crystal  space group  method  remark  E_f [eV/atom]  experiment
GaInNAs  Pmc2_1  r2SCAN  -  -0.26  -
Na5InO4  Pmmn  LDA  doubtful: it includes the strain energy of another functional's geometry  -1.64  -
Sr2Y2Cu2SeSTe4  Amm2  rSCAN  doubtful: it includes the strain energy of another functional's geometry  -1.55  -
AlKSeS  C2  LDA  doubtful: it includes the strain energy of another functional's geometry  -1.23  -
CuPd2Zr  I4/mmm  r2SCAN  -  -0.62  -
Cu2ZrS3  C2/m  r2SCAN-L  doubtful: it includes the strain energy of another functional's geometry  -1.00  -
Ga2Al4Pd3Ru3  C2/m  r2SCAN  -  -0.78  -
Ni2Si  P-62m  r2SCAN+rVV10  -  -0.54  Ni2Si (Pnma): formation enthalpy = -33.6 kcal/mol, or -0.486 eV/atom (298 K)
Mn4Fe2Pt2PdNi  I4mm  r2SCAN  -  -0.33  -
In4ZnCa  Cmcm  SOGGA  doubtful: it includes the strain energy of another functional's geometry  -0.21  -
Hf2AgCu3P4  Cm  HSE06  doubtful: it includes the strain energy of another functional's geometry  -0.63  -
Rh6CaBaGe4  P6/mmm  MS-B86bl  -  -0.71  -
AlLuHF5  I4mm  HSE06  -  -3.36  -
CuI2Br  P21/m  rSCAN  doubtful: it includes the strain energy of another functional's geometry  -0.35  -
Nb4C5  I4/m  PET-OMat-S (machine-learned potential)  -  -0.05  -
GdScSb  P4/nmm  PBEsol  -  -0.91  -
Cu3Au-type Pd3Mn  -  MACE-MPA-0 (machine-learned potential)  -  -0.26  -
Sn2Hg2Ag4SOTe6  Cm  SCAN+rVV10  doubtful: it includes the strain energy of another functional's geometry  -0.16  -
TiPt4S3Se7  Cm  rev-vdW-DF2  -  -0.55  -
NpOSe  P4/nmm  SOGGA  doubtful: it includes the strain energy of another functional's geometry  -2.06  -
1T-HfS2  -  MS2  doubtful: it includes the strain energy of another functional's geometry  -1.68  -
Sc3AgZn8  P3m1  PET-OMat-S (machine-learned potential)  -  -0.30  -
ordered Hg0.2Zn0.8Te  Imm2  LDA  doubtful: it includes the strain energy of another functional's geometry  -0.35  -
AgScY2  P4/mmm  r2SCAN  -  -0.11  -
PdBi2  Fm-3m  HSE06  doubtful: it includes the strain energy of another functional's geometry  -0.34  -
Fe3Ni2Pd3  Cmmm  RPA@PBEsol  doubtful: it includes the strain energy of another functional's geometry  -0.13  -
MgBeHg4S6  Cm  PET-OMat-S (machine-learned potential)  -  -0.47  -
Zn2HgMgS4  R3m  PET-OMat-S (machine-learned potential)  -  -0.77  -
RbCs3OBr2  Immm  HSE06  -  -1.53  -
K2TlVSe4  I-42m  BEEF-vdW  doubtful: it includes the strain energy of another functional's geometry  -0.91  -
Bi4Y5Se  I4/m  r2SCAN  -  -1.31  -
InCuGd  P-62m  r2SCAN  doubtful: it relaxed to a cell whose proportions differ from the given one's by over 8%  -0.46  -